{"compound": "InGaBiAs", "space_group": "Pmm2", "system": "1/1 superlattice", "method": "r2SCAN+D3(BJ)", "D(E) averaged from about 0.4 eV below to about 0.4 eV above EF [states/eV per atom]": 0.070}